Simulation summary

Q: What does r2SCAN give for the (10-10) surface plane of YAuSi in P63/mmc (top layer half a layer of Y, then AuSi)?
A: The displacement of surface yttrium atoms away from the middle of the slab is -0.33 Å.

Task: estimate the r2SCAN result for the (01-11) surface plane of Ba3Y2WO9 in P-3m1 (top layer Y2WO6, then O, from the bulk band edges).
Answer: EA 1.98 eV

Task: estimate the r2SCAN with HSE06 band edges result for interstitial Al in SrAl4O7 in C2/c (in the growth that favours it most) (remark: further charges may be stable).
Answer: defect formation energy at the valence band maximum (q = +3) -7.51 eV, defect formation energy at the valence band maximum (q = +2) -3.55 eV and defect formation energy at the valence band maximum (q = +1) -0.33 eV

Task: estimate the r2SCAN result for the (0 0 1) surface plane of Pr2Tl in Pmmn (top layer Tl, then Pr).
Answer: workfunction 3.41 eV